Simulation summary

## L10 PdCd
LDA (VWN) results
in-plane ρ<sub>0</sub> × λ (⊥ c): 14.83 10⁻¹⁶ Ω m²
ρλ along the c-axis: 8.343 10⁻¹⁶ Ω m²